Computed values

| compound | space group | theory | spacing between the uppermost valence band and the next one of like spin [eV] | E_VBM − E_VBM(opposite spin) [eV] |
|---|---|---|---|---|
| monoclinic Sm2CeNa3S6 | C2/m, no. 12 | DFT (r2SCAN) | 1.97 | 1.96 |